DFT results

* rhombohedral Na3TaSSe3 (space group R3m): HSE06 average volume per atom 44.7 Å^3/atom
* tetragonal aluminum monoxycarbide (space group I-42d): MACE-MPA-0 (machine-learned potential) formation energy per atom -1.32 eV/atom
* A15 niobium-germanium: PBEsol D(E) averaged from about 0.2 eV below to about 0.2 eV above EF 1.410 states/eV per atom
* rhombohedral Mo3Si4C7 (space group R3m): HSE06 average volume per atom 11.2 Å^3/atom